DFT results

Si(100)-(2×1), with one H on each dimer atom, Si atom (in C6H15O3Si; bonded to 3 O, and to Si of the surface) of the adsorbed product of the step Si-H* + Si(OEt)4 → Si-Si(OEt)3* + EtOH, coverage 0.85 per nm² by PBEsol ΔSCF on r2SCAN+rVV10 geometries (remark: its lab check passed, but had no case like this; the product may have lower forms) → core-level Si 2p3/2 binding energy (from the vacuum level of the adsorbate-free surface, calibrated to one measured line) 105.86 eV, core-level Si 2p3/2 binding-energy shift (relative to the substrate's own line) 1.87 eV